| formula | space group | system | functional | remark | result |
|---|---|---|---|---|---|
| AlEt3 adsorbed on a free monolayer of MoS2, with one top S in 16 missing | - | adsorbed as the whole molecule, 0.72 per square nanometre | r2SCAN+rVV10 | not checked against measurements; counts from the monomer, though the vapour can be largely dimers | energy of adsorption, negative when adsorption is favorable -0.82 eV |
| a-InGaZnO₄ (cooling rate 3 K/ps) | - | Ga atom (with a share of the trapped electrons; neighbours O at 1.86, 1.91 and 1.93 Å; nearest metal In at 2.80 Å; 1.83 Å from the defect) at an O vacancy holding one H (charge -1; as H on metal; the missing O was bonded to 1 In, 1 Ga and 1 Zn; nearest metals In at 1.7 Å, Ga at 1.8 Å, Zn at 2.1 Å, Zn at 2.8 Å and Ga at 3.1 Å) | r2SCAN ΔSCF | not checked against measurements; a learned potential made the glass; metals trap two of the electrons, and in HSE06 such forms are almost never as stable as charge +1; without the cell's charged background, about 0.2 eV higher per unit of positive charge | Ga 2p binding energy relative to the average for gallium in the defect-free film -0.36 eV |
| fluorinated bixbyite Y2O3(111), with 3.1 bridging F per nm² | - | etch step HBr(g) → Br (on 3 Y) + H (on 1 O) (HBr splitting its H-Br bond, starting over Y and O), 1.94 nm² cell | r2SCAN+rVV10 | - | slab valence band maximum (VBM) including surface states, relative to vacuum, before reaction -6.08 eV; pre-reaction lowest unoccupied energy level of the slab with respect to vacuum -1.84 eV; change in surface-normal dipole per cell with products adsorbed vs. the pre-reaction surface (outward positive) -0.26 e Å |
| amorphous carbon-doped silicon oxide (SiCOH) with a methyl/Si molar ratio of two thirds (represented by Si₂₇C₁₈O₄₅H₅₄) | - | reaction Si-CH3 + HF → Si-F + CH4 of one molecule with one Si-CH3 bond, transition-state geometry for breaking one typical 1.83 Å bond joining the target Si (neighbors: 3 O, 1 C) to the leaving C (neighbors: 3 H, 1 Si, angles to this bond 110°, 110° and 113°) | r2SCAN+rVV10 | the glass is a bond-switching model | imaginary normal-mode frequency with the remainder of the glass matrix immobilized 633 cm-1; leaving-group distance d(Si–C_lg) at the attacked Si 2.06 Å; distance of the molecule's fluorine atom from the attacked silicon atom 1.97 Å; distance between the attacking molecule's fluorine and the transferring hydrogen 1.26 Å; r(leaving C···transferred H) 1.28 Å |
| SiCl2CH3 adsorbed on Si-terminated ZrSi2(021) (axes c < a < b) | - | - | rev-vdW-DF2 | - | shortest bond from adsorbate Si to surface Si 2.32 Å; shortest adsorbate-to-substrate Cl–Zr bond distance 2.95 Å; C–H bond length in the adsorbate 1.10 Å; C–Si bond length in the adsorbate 1.86 Å; r_max(Si–Cl), adsorbate-internal bonds 2.14 Å |
| clean TiN(100) surface | - | surface Ti atom (bonded to 5 N, and to Cl of the adsorbate; 0.1 Å below the adsorbate-free surface's top heavy atom; one of 2 alike) beside intact adsorbed SiH2Cl2, adsorbed at a surface density of 0.86 × 10¹⁴ per cm² | r2SCAN ΔSCF on r2SCAN+rVV10 geometries | its lab check passed, but had no case like this; at best metastable, as a reacted form is lower | XPS chemical shift of Ti 2p3/2 from the substrate component -0.01 eV; initial-state contribution to the Ti 2p3/2 core-level shift relative to the substrate peak 0.07 eV; ΔBE_final(Ti 2p3/2) vs. substrate peak -0.08 eV |
| gas-phase dissociative electron attachment e⁻ + In(MeCp)Me → In(MeCp) + CH3⁻ | - | - | PBE0-D3(BJ)//ωB97X-D3(BJ) | not checked against measurements | thermodynamic energy threshold E_thr at 0 K 0.34 eV |
| gas-phase dissociation TaCl4(OPh) → TaCl4 + OPh | - | - | B2GP-PLYP-D3(BJ)//ωB97X-D3(BJ) | not checked against measurements; spin-contaminated | BDE at 0 K 3.68 eV |
| hydroxylated MgO(111) surface (13.1 bridging OH per nm²) after adsorption of 4.4 HF per nm² | - | cell area 0.92 nm² | r2SCAN+rVV10 | a rebuilt layer, which a real surface needn't reach; from a provisional projection | mean H-O ICOHP for added H bonded to 1 O -9.34 eV; mean ICOBI per H–O bond, added H with 1 O neighbors 0.75 |
| non-crystalline Ga-Zn oxide of metal composition Ga:Zn = 5:1 | - | 11 O atoms (those within 4 Å of the defect) at interstitial H (charge -1; as H on metal; nearest metals Ga at 1.6 Å, Ga at 2.1 Å, Ga at 3.0 Å, Ga at 3.1 Å and Zn at 3.3 Å) | DFT (r2SCAN) | not checked against measurements; a learned potential made the glass; usually not the lowest form at this charge; includes a lasting rearrangement of the glass; without the cell's charged background, about 0.2 eV higher per unit of positive charge | mean initial-state ΔEB(O 1s) relative to the same atoms with no defect -0.06 eV |
| atomic O adsorbed on hydroxylated α-Al2O3(0001), with 15.3 bridging OH per nm² | - | adsorbate surface density 0.73 × 10¹⁸ m⁻² | HSE06-D3//r2SCAN+rVV10 | not checked against measurements | energy of adsorption, negative when adsorption is favorable -1.00 eV; adsorption energy referenced to half a gas-phase O₂ molecule 1.71 eV |
| C on Se's site in free-standing monolayer GeSe (puckered) | - | - | rev-vdW-DF2 | not checked against measurements | formation energy when neutral (from graphite and solid Se) 3.97 eV |
| rhombohedral LaAlO3 | R-3c | vacancy of La next to a vacancy of O, charge -1 | DFT (r2SCAN) | such values missed their lab check | initial-state O 1s core-level binding-energy shift relative to the perfect crystal, averaged over 2 atoms 2.4 Å from the defect center -0.08 eV; initial-state O 1s core-level binding-energy shift relative to the perfect crystal, averaged over 2 atoms 2.5 Å from the defect center -0.06 eV; initial-state O 1s core-level binding-energy shift relative to the perfect crystal, averaged over 2 atoms 3.0 Å from the defect center -0.33 eV; initial-state O 1s core-level binding-energy shift relative to the perfect crystal, averaged over 4 atoms 3.4 Å from the defect center 0.14 eV; initial-state O 1s core-level binding-energy shift relative to the perfect crystal, averaged over 2 atoms 3.5 Å from the defect center -0.43 eV; initial-state O 1s core-level binding-energy shift relative to the perfect crystal, averaged over 2 atoms 3.6 Å from the defect center -0.41 eV |
| Ge(110) with an overlayer of GeO₂ | - | Ge atom (bonded to 4 O at 1.73 to 1.75 Å; 1.2 Å into the amorphous GeO2 from the interface) in a stack | r2SCAN ΔSCF on HSE06 geometries | atoms' shifts narrowly missed their lab check; one small model of the interface; includes this model's interface dipole | Ge 2p XPS peak shift towards higher binding energy from the average position inside the elemental germanium 1.77 eV |
| gaseous IrO2 | - | p = 10 Pa, p(N₂) = 100 Pa | unimolecular rate theory on CCSD(T)//PBE0-D3(BJ) | the same calculation in ωB97M-V missed its lab check on main-group rates; a large T1 diagnostic; the program warned about an electronic state | lg(k/s⁻¹) at 100 °C, total for one-step unimolecular decomposition -58.0; lg(k/s⁻¹) at 200 °C, total for one-step unimolecular decomposition -43.8; lg(k/s⁻¹) at 300 °C, total for one-step unimolecular decomposition -34.5; lg(k/s⁻¹) at 400 °C, total for one-step unimolecular decomposition -28.0 |
| pristine Cu(111) | - | H2O adsorbed on a full inhibitor layer of methanesulfonic acid (bound by MeSO3H → CH3SO3* + ½ H2; 5.4 per nm²), supercell area of 1.48 nm² | transition-state theory on r2SCAN+rVV10 | this method missed its lab check on layers' densities and losses; includes a rearrangement of the surface | activation energy for molecular desorption from the Arrhenius equation at 250 °C 0.51 eV; lg(A/s⁻¹) for desorption of the undissociated molecule, T = 250 °C 16.9; log10 of the molecular desorption rate constant in s⁻¹ at 150 °C 10.7; log10 of the molecular desorption rate constant in s⁻¹ at 250 °C 11.9; log10 of the molecular desorption rate constant in s⁻¹ at 350 °C 12.7 |
| bare Ru(0001) | - | reaction Hf(OtBu)4 → Hf(OtBu)3* + OtBu* (Hf(OtBu)4 = tetrakis(tert-butoxo)hafnium) at a full inhibitor layer of trimethoxy(propyl)silane (bound by Si(nPr)(OMe)3 → SiC6H15O3* + ½ H2; 1.9 per nm²), less one molecule per cell,, 1.57 nm² cell, gas at 10 Pa | transition-state theory on rev-vdW-DF2//r2SCAN+rVV10 | not checked against measurements; with estimated vibrations | base-10 logarithm of the unimolecular rate constant from the adsorbed state in s⁻¹ at 250 °C -10.5 |
| boundary in a bicrystal of WC-type TaN twinned on (437̄3) | - | - | DFT (r2SCAN) | - | minimum N–N separation 2.72 Å; min. N-Ta interatomic distance, d_min 2.09 Å; minimum Ta–Ta separation 2.78 Å |
| gas-phase dissociative ionization e⁻ + AlMe2Cl → AlMeCl⁺ + CH3 + 2 e⁻ | - | - | r2SCAN-D4//ωB97X-D3(BJ) | not checked against measurements | thermodynamic energy threshold E_thr at 0 K 10.32 eV |
| amorphous In-Ga-Zn oxide (In:Ga:Zn = 10:1:1) | - | In atom (bonded to 5 O at 2.06 to 2.36 Å), defect-free, quenched sample 3 | DFT (r2SCAN) | such values missed their lab check, which had only other elements; a learned potential made the glass; the sign means little, as η is near 1 | indium-115 quadrupolar coupling C_Q 231 MHz; quadrupolar asymmetry parameter ηQ 0.91 |
| gas-phase reaction P(OH)3 → P(OH)2 + OH | - | - | PBE0-D3(BJ) | - | interatomic distance from phosphorus to the oxygen atom of the leaving ligand in the reactant 1.645 Å; summed Wiberg-Mayer bond order to the departing ligand 0.82; relaxed force constant (1/compliance constant) of the scissile bond 402 N/m; sum of Bader atomic charges over the leaving ligand in the reactant -0.77 e; electronic dissociation energy to unrelaxed fragments 439 kJ mol⁻¹ |
| gas-phase reaction NbI3 → NbI2 + I | - | - | RPBE//PBE0-D3(BJ) | not checked against measurements | reaction enthalpy at 298 K 271.6 kJ mol⁻¹ |
| polar o-Hf₀.₅Zr₀.₅O₂ with 3.12% of the cations replaced by Ca and 1.56% of the O sites left vacant as compensation | - | in-plane lattice fixed to the polar phase's (001) plane at -1% biaxial strain, most stable orientation of this phase, one Zr₁₆Hf₁₅CaO₆₃ special quasirandom structure | DFT-LDA | not checked against measurements | relative energy (polar Pca2_1 film = 0) 0.0 meV per formula unit |
| aqueous half-reaction [SnCl2(OH)2(H2O)2] + 2 H⁺ + 2 e⁻ ⇌ [SnCl2(H2O)2] + 2 H2O | - | - | ωB97M-V/C-PCM//B3LYP-D4 with no outer waters | the same calculation in ωB97M-V/SMD missed its lab check | standard-state reduction potential referenced to SHE 0.46 V |